Calculated properties

formula & symmetry & case & theory & remark & result \\
\hline
α-cristobalite SiO$_{2}$(101) surface with 4.9 single silanol groups per nm² & - & gain peak (mostly the umbrella of CH3 bonded to C) in the infrared difference spectrum (after less before, reacting groups only, field normal to the surface, 20 cm-1 line width) of the step O-H* + Hf(MeCp)2Me(OMe) → O-Hf(MeCp)2(OMe)* + CH4, 1.6 nm² supercell & r2SCAN+rVV10 & such values missed their lab check in r2SCAN+rVV10; the product may have lower forms & harm. freq. 1402 cm-1 \\
diamond cubic Si & Fd-3m & interstitial C next to interstitial O, charge +1, Cs symmetry, local vibrational mode: the 3rd highest of 4 & r2SCAN meta-GGA & - & harm. freq. 726 cm-1; ω$_{harm}$ (64-site cell, 1 k-point) 739 cm-1; harmonic frequency with ¹³C substituted for ¹²C at the defect C atom 725 cm-1; harmonic wavenumber after ¹⁶O → ¹⁸O isotopic substitution of the defect's oxygen 692 cm-1 \\